Calculated properties

At the a collision-limit estimate on r2SCAN-D4//PBE0-D3(BJ) level, the gas-phase reaction ZrCl3(hmds) → ZrCl3 + hmds (hmds: bis(trimethylsilyl)amido) (remark: not checked against measurements) shows a log₁₀ of the upper-bound high-pressure-limit rate coefficient in s⁻¹ at 200 °C of -26.7, a log₁₀ of the upper-bound high-pressure-limit rate coefficient in s⁻¹ at 300 °C of -18.4 and a log₁₀ of the upper-bound high-pressure-limit rate coefficient in s⁻¹ at 400 °C of -12.6. At the r2SCAN+rVV10//rev-vdW-DF2 level, dissociation of adsorbed Si2 into 2 adsorbed Si atoms on Mo(321) (remark: the same calculation in rev-vdW-DF2 missed its lab check; an adsorbate's atoms are at most weakly bonded to each other) shows an activation barrier relative to the adsorbed reactant of 0.45 eV. At the PBE0-D3(BJ)//ωB97X-D3(BJ) level, the gas-phase dissociative ionization e⁻ + BH2(OH2) → BH(OH2)⁺ + H + 2 e⁻ (remark: not checked against measurements; the neutral has a lower form) shows a thermochemical threshold Eth(0 K) of 10.35 eV. At the r2SCAN-D4//PBE0-D3(BJ) level, the gas-phase reaction CH3CH(CH3)CHC(CH3)CH3 → CH3C(CH3)CC(CH3)CH3 + H2 (remark: not checked against measurements) shows a ΔrH(298 K) of 151.3 kJ/mol.